First-principles data

At the r²SCAN molecular dynamics level, one impact of a neutral 25 eV Ne atom on amorphous SiO₂ slab bearing 1.4 free OH groups per square nanometer (incident along the normal, aimed at a point 0.1 Å from the highest Si atom, on a line that passes 1.28 Å from O at the top and 1.96 Å from H 0.1 Å above the top, slab at 0 K, depths below the host's highest atom, negative above it) (remark: one trajectory, not a mean; a learned potential made the glass) shows a projectile depth after 30.1 fs of -0.30 Å, a projectile depth after 37.6 fs of -0.65 Å and a projectile depth after 45.1 fs of -1.03 Å. At the harmonic transition-state theory on rev-vdW-DF2 level, the reaction SiH2I2* → SiH2I* + I* on Ni/Si-terminated NiSi(111) precovered with 8.6 CO per nm² (1.16 nm² cell) (remark: this method missed its lab check on clean surfaces' barriers; the surface itself rearranges; the layer rearranges into a higher form than its reference, and a lower one may exist) shows a 300 °C reverse rate constant per site at unit coverages, log10(k/s⁻¹) of -7.9. At the RPBE//rev-vdW-DF2 level, SiH₃ adsorbed on a Ru(0001) slab already carrying 3.1 Me-amd per nm² (1.59 nm² cell, Me-amd: N,N'-dimethylacetamidinate) (remark: the same calculation in rev-vdW-DF2 missed its lab check on clean surfaces; the clean surface's cell may differ in width) shows an adsorption energy penalty vs. the clean surface (positive = weaker binding) of 0.94 eV. According to DD-PBE0 on HSE06 geometries, a ruthenium dopant on an aluminum site in sapphire (Al₂O₃) (charge -2, spin 1/2, about C1 symmetry, nucleus: Ru with 6 O at 2.10 to 2.30 Å, part of the defect and with the most spin) (remark: transition-metal guests' couplings missed their lab check; this charge is never the stable one; the orbital term is left out, and may be large) has a ¹⁰¹Ru isotropic hyperfine constant of 67.9 MHz and a ¹⁰¹Ru anisotropic hyperfine constant b (A∥ = a + 2b) of -36.0 MHz. At the DFT-HSE06 level, Co_Mo + H adatom pair in a suspended 2H-MoS₂ monolayer (remark: such sites, shapes and spins missed their lab check) shows a nearest-neighbor distance of the Co atom (to S) in the 0 charge state of 2.19 Å, a Bader (QTAIM) charge of the Co atom, q = 0 of 0.59 e, a nearest-neighbor distance of the H atom (to S) in the 0 charge state of 1.35 Å, a height of the H atom above the outermost atomic plane (q = 0) of 1.15 Å, a Bader (QTAIM) charge of the H atom, q = 0 of 0.01 e and a total magnetic moment (spin only) in charge state -1 of 1 μB. According to DFT-r2SCAN, Y_Hf at the (011) twin boundary in monoclinic HfO₂ (most stable site, charge -1, one solute atom per 1.13 nm²) (remark: no finite-size charge correction; the two grains differ in potential) has a d_min(Y-O) at the Y solute of 2.13 Å, a Q_Bader(Y solute) of 2.26 e and a Voronoi polyhedral volume of the Y solute atom of 11.2 Å³. According to r²SCAN on HSE06 geometries, a tin dopant on a lanthanum site in hexagonal La₂O₃ (space group P-3m1) (charge -2, spin 1/2, about C1 symmetry, nucleus: La with 7 O at 2.34 to 3.05 Å, 3.67 Å from the atom with the most spin) (remark: this charge is never the stable one) has a Voronoi spin population of the atom of 0.050 electrons. At the PW6B95-D3(BJ)//ωB97X-D3(BJ) level, the reactant complex of the gas-phase ligand exchange Rh(hfac)(CO)2 + AlH(CH3)2 → RhH(CO)2 + Al(hfac)(CH3)2 (singlet; hfac: hexafluoroacetylacetonate) (remark: not checked against measurements) shows an enthalpy at 298 K with respect to the infinitely separated reactants of -84.6 kJ mol⁻¹.